Computed values

Na2CeAs2 in P-3m1 by r²SCAN+rVV10 -> valence-band separation Ev1 − Ev2 0.00 eV
C3H3N5O4 in P21/c, #14 by r²SCAN+rVV10 -> valence-band separation Ev1 − Ev2 0.00 eV
KPbScBr6 in P-31c, #163 by r²SCAN+rVV10 -> valence-band separation Ev1 − Ev2 0.00 eV
KLaSe2 in R-3m, #166 by r²SCAN+rVV10 -> valence-band separation Ev1 − Ev2 0.00 eV
Rb2Zr6O13 in C2/m, #12 by r²SCAN -> valence-band separation Ev1 − Ev2 0.00 eV
ZnAlF5 in C2/c by r²SCAN -> valence-band separation Ev1 − Ev2 0.00 eV
C7H4N3OTl in P21/c, #14 by r²SCAN+rVV10 -> valence-band separation Ev1 − Ev2 0.00 eV
CuAlSnSe4 in I-4, #82 by r²SCAN+rVV10 -> valence-band separation Ev1 − Ev2 0.02 eV
Rb2LiSbS4 in Fddd by r²SCAN+rVV10 -> valence-band separation Ev1 − Ev2 0.04 eV
ordered Rb1.5K0.5TlH3 in P-3m1, #164 by r²SCAN -> valence-band separation Ev1 − Ev2 1.29 eV
Ag4SiP8 in I41/a, #88 by r²SCAN -> valence-band separation Ev1 − Ev2 0.01 eV
KAg2Cd2F7 in Imm2 by r²SCAN -> valence-band separation Ev1 − Ev2 0.00 eV
Ba6Bi3Sb in P21/c, #14 by r²SCAN+rVV10 -> valence-band separation Ev1 − Ev2 0.00 eV
Mg4Sb2O9 in P-1 by r²SCAN -> valence-band separation Ev1 − Ev2 0.02 eV
ordered Cs0.75Na0.25Ge in Cmcm, #63 by r²SCAN -> valence-band separation Ev1 − Ev2 0.00 eV
RbPb3Cl7 in C2/m, #12 by r²SCAN+rVV10 -> valence-band separation Ev1 − Ev2 0.04 eV